Calculated properties

Crystal	Symmetry	System	Functional	Remark	Result
In1 Ir1 O4	P2/c	-	GGA-PBEsol	-	density of states within about 0.4 eV of the Fermi energy 0.711 states/eV per atom; shear modulus (VRH average) 66.68 GPa; E_Hill 177.5 GPa; VRH Poisson's ratio 0.331; polycrystalline longitudinal sound velocity 5.487 km/s; polycrystalline shear wave velocity 2.757 km/s
NbNi2Si2	I4/mmm	Co substituting for Ni, 1 in 10	r²SCAN	-	substitution energy 0.27 eV
Mo1 V8	I4/mmm	(101) facet, t_film = 5.6 Å	r²SCAN	-	work function φ 3.85 eV
As1 Cu1 O4	I4₁md	(110) facet, t_film = 6.7 Å	optB88-vdW	-	ionization potential 7.91 eV
S1 Se1 Sn1	Pmc2₁	-	r²SCAN	doubtful: it includes the strain energy of another functional's geometry	formation enthalpy -0.45 eV atom⁻¹
Ba2Sr2Bi2S	I4/mmm	-	AM05	-	atomic volume 39.5 A^3/atom
Cs1 H2 Rb1	P4/mmm	substitutional Ba on the Cs site (Ba_{Cs}), 1/8 substitution	r²SCAN	-	a-axis length 3.710 Å; c-axis lattice parameter 7.440 Å; average distance from the impurity site to the 8 nearest atoms 2.913 Å; relative change in volume per atom 0.836 %
Co1 Cu1 Pt2	-	(110) slab, about 8 Å thick, with rhodium in place of the outermost cobalt	GGA-PBEsol	-	⟨dNN⟩ 2.583 Å; geometric thickness (center to center of the outermost atoms) 5.751 Å; minimum distance d_min from a substitution site to any atom in the rest of the slab 2.612 Å
N1 Sn1 Y2	P6₃/mmc	-	LDA	doubtful: it includes the strain energy of another functional's geometry	formation enthalpy -1.44 eV atom⁻¹
Co4 Cu1 Ni3 Pt2	Cm	-	PET-OMat-S (machine-learned potential)	-	shear modulus (VRH average) 76.99 GPa; E_Hill 204.1 GPa; highest zone-center phonon frequency of the computed cell 274.8 cm-1; formation energy referenced to the Cm phases of Co₄Ni₅Cu and Co₄Pt₅Cu -23.95 meV per atom; VRH Poisson's ratio 0.326; polycrystalline longitudinal sound velocity 5.003 km/s
Ir1 P1 Te1	-	(100) slab, about 10 Å thick, orientation given in the ordered crystal's axes, with selenium in place of the outermost tellurium	rMGGAC	-	work function φ 4.90 eV
Si4 Ta3 Ti1 Zr1	P2₁	-	HSE06	-	formation enthalpy -0.83 eV atom⁻¹
Mn2Fe2Co	R-3m	(10-11) surface, 8.4 Å film	GGA-PBEsol	doubtful	specific surface energy 3.23 J/m2
Sr2ZrSnO6	P21/c	(010) surface, 11.5 Å film	r2SCAN+D3(BJ)-ATM	-	specific surface energy 1.57 J/m2
C2 Si1 Ta2 Ti1	I4mm	neutral Ta vacancy (V_{Ta}) (5-fold site), 30-atom host supercell, chemical potentials taken from the elemental phases	HSE06	doubtful: it includes the strain energy of another functional's geometry	E_form 8.38 eV
In4 Pt1	P4/nbm	-	GGA-PBEsol	doubtful	density of states within about 0.2 eV of the Fermi energy 0.381 states/eV per atom
Ge2 Ir1 La1 Si1	I4mm	-	GGA-PBEsol	-	calculated band gap 0.00 eV
N1 Nb2 Zr1	P4/nmm	(100) facet, t_film = 9.8 Å	WC	-	density of states within about 0.2 eV of the Fermi energy 0.887 states/eV per atom
Hf1 S3 Se3 Ti1 Zr1	R3	-	TASK	-	conduction-band effective mass 0.72 m_0
Al4 Ga1 In2 P7	Cm	substitutional Ge on the Al site (Ge_{Al}) (site 4 of 4), 1/8 substitution	r²SCAN	-	a-axis length 17.14 Å; lattice parameter b 3.980 Å; c-axis lattice parameter 9.680 Å; average distance from the impurity site to the 4 nearest atoms 2.415 Å; relative change in volume per atom 0.311 %
S1 Se1 W1	P6̄m2	substitutional N on the S site (N_{S}), 1/8 substitution	MACE-MPA-0+D3(BJ) (machine-learned potential)	-	substitution energy 2.38 eV
Cs2BeO2	C2/m	(010) surface, 8.8 Å film	SG4	-	CBM depth below vacuum 1.00 eV
Cl2 Cu1 Ga1 I2	P1	substitutional Br on the Cl site (Br_{Cl}) (site 1 of 2), 1/12 substitution	DD-r2SCANH	-	calculated largest Eg near the Fermi energy 4.933 eV; calculated E_gap (HOMO-LUMO) 4.933 eV
Ge4 Hf1 Ti1	C2/m	-	GGA-PBEsol	without LO-TO splitting	highest phonon wavenumber at q = 0 (without LO–TO splitting) 239 cm-1
Ga1 N8 Sc5 Y2	C222	neutral interstitial N (Nᵢ), 32-atom host supercell, chemical potentials taken from the elemental phases	r²SCAN	-	E_form 1.51 eV
In2GaPSb2	I-4m2	(100) surface, 8.7 Å film	r2SCAN+SOC	doubtful: it includes the strain energy of another functional's geometry	specific surface energy 0.51 J/m2
Pb3 Se4 Sn1	I4/mmm	(100) facet, t_film = 6.1 Å	r²SCAN	-	ionization potential 4.39 eV
Mo5 Nb2 W1	Immm	-	GGA-PBEsol	-	atomic volume 15.9 A^3/atom
Mg1 Ni2 Si2	I4/mmm	(100) facet, t_film = 5.7 Å	r²SCAN	-	work function φ 4.50 eV
Co2 Ni1 Si5 Ta1	P3m1	(112̄0) facet, t_film = 7.6 Å	BLYP	-	density of states within about 0.2 eV of the Fermi energy 0.504 states/eV per atom
La1 Sc1 Se4 Tl2	P2/m	substitutional Cd on the Sc site (Cd_{Sc}), 1/4 substitution	PET-OMAD-S (machine-learned potential)	-	substitution energy 3.37 eV
Cu1 Ga1 Mn1	P6̄2m	-	PET-OMat-S (machine-learned potential)	-	wavenumber of the lowest-lying optical phonon at the Brillouin zone centre (negative if imaginary) 75.56 cm-1